Calculated properties

formula	space group	case	theory	V$_{zz}$(Ti) [10²¹ V/m²]	Ti quadrupolar asymmetry parameter η$_{Q}$	⁴⁹Ti quadrupole coupling constant [MHz]	frequency of ⁴⁹Ti's highest NQR line [MHz]
LaTiOsO$_{6}$ (lanthanum titanium osmium oxide)	C2/m	element: Ti	r2SCAN meta-GGA	-1.07	0.22	6.42	1.37